Simulation summary

We ran r2SCAN on a neutral yttrium-site vacancy (V$_{\mathrm{Y}}$) (site 2 of 2) in monoclinic NbTaY$_2$O$_8$ (C2, #5) (supercell size: 24 atoms, reference: pure elements) (remark: doubtful: it includes the strain energy of another functional's geometry) and found that its formation enthalpy is 15.8 eV.
When a film with its surfaces parallel to the (110) planes of W (approximately 11 Å thick, with Ta on the outermost W sites) is calculated with PBE, the mean NN distance is 2.753 Å, the z$_{max}$ − z$_{min}$ of the atomic positions is 9.061 Å and the substituent–host nearest-neighbor distance in the film is 2.786 Å.
When an ultrathin sheet of TaNbS$_2$Se$_2$ is calculated with PBEsol, the calculated electronic band gap is 0.0 eV.
When the (100) surface of orthorhombic NiPtGe$_2$ (Pmn2$_1$, #31) (slab thickness = 7.3 Å) is calculated with PBE, the mean NN distance is 2.411 Å, the slab thickness between the outermost nuclei is 5.696 Å and the minimum atomic pair distance r$_{min}$ is 2.331 Å.
When the (10$\bar{1}$0) surface of trigonal Sn$_2$AuPd (P$\bar{3}$m1, #164) (slab thickness = 11.0 Å) is calculated with PBE (remark: doubtful: the k-mesh, or the interpolation on it, may be too coarse), the DOS within ~0.2 eV of E$_F$ is 0.523 states/eV per atom.
When Mg2TeSe (P-4m2) is calculated with PBE+D3(BJ), the volume is 29 Å³ per atom.
We ran PBEsol on a film with its surfaces parallel to the (001) planes of Au$_2$Nb$_3$ (approximately 8 Å thick, with Hg on the outermost Au sites) and found that its electron work function is 4.6 eV.
We ran PBEsol on the (0001) surface of hexagonal Rh$_3$W (P6$_3$/mmc, #194) (slab thickness = 8.8 Å) (remark: doubtful: it includes the strain energy of another functional's geometry) and found that its specific surface energy is 3.0 J m-2.
We ran PBE on monoclinic Rh$_2$NiTe$_4$ (Cm, #8) and found that its DOS within ~0.4 eV of E$_F$ is 0.607 states/eV per atom.
We ran PBE0@PBE on monoclinic GaAl$_2$In$_3$N$_6$ (Cm, #8) and found that its calculated minimum vertical band gap is 2.349 eV.
When Cl substituting for O in rutile GeO2 (P42/mnm) (1 in 16) is calculated with PBEsol, the calculated maximum bandgap in the neighbourhood of the Fermi energy is 0.625 eV and the calculated occupied-unoccupied gap is 0.000 eV. When undoped GeO2 (rutile, P42/mnm) is measured, the band gap is 4.68 eV.
When a nickel-on-silicon substitution (Ni$_{\mathrm{Si}}$) in tetragonal Ru$_2$LaSi$_2$ (I4/mmm, #139) (on 1 of 10 sublattice sites) is calculated with PBEsol, the DOS within ~0.4 eV of E$_F$ is 0.607 states/eV per atom.
We ran PBE on the (001) surface of orthorhombic V$_2$B$_3$ (Cmcm, #63) (slab thickness = 8.9 Å) and found that its electron work function is 4.7 eV.
When the (10$\bar{1}$0) surface of trigonal PtTe$_2$ (P$\bar{3}$m1, #164) (slab thickness = 14.0 Å) is calculated with AM05, the specific surface energy is 0.7 J m-2.
When a film with its surfaces parallel to the (110) planes of AlRu (roughly 8 angstroms thick) is calculated with PBEsol, the DOS within ~0.2 eV of E$_F$ is 0.879 states/eV per atom.
We ran PBE on the (11-20) surface of wurtzite AlP (P63mc) (15.5 Å film) and found that its calculated electronic band gap is 1.9 eV. In the lab, bulk AlP (F-43m) shows a band gap of 2.45 eV (300 K).